First-principles data

Crystal; Space group; System; Method; Remark; Result
the gas-phase protolysis Rh(cod)Cp + HBr → Rh(cod)Br + CpH; -; cod: 1,5-cyclooctadiene; ωB97M-V//ωB97X-D3(BJ); "this method missed its lab check on activation energies; the saddle lies below the separated products"; singlet TS enthalpy relative to isolated reactants (T = 298 K) 60.0 kJ mol⁻¹
amorphous In-Zn oxide (In:Zn = 1:5); -; Zn atom (bonded to 4 O at 1.96 to 2.05 Å), defect-free, quenched sample 4; r2SCAN with semicore states; "such values missed their lab check; a learned potential made the glass"; ⁶⁷Zn quadrupolar coupling constant C_Q -18.6 MHz
Al1 C1 Ta2; P6₃/mmc; Mgᵢ; PBEsol on r2SCAN geometries; "not checked against measurements; it pushes an atom of Al off its site"; solution energy of Mg relative to bulk Mg 2.97 eV
ordered Ga₀.₁₂₅Al₀.₈₇₅N; Cm; Sc_Ga, atomically ordered alloy; DD-RSH-CAM; -; "highest thermodynamically stable charge state 1 e; minimum stable charge q_min 0.00 e"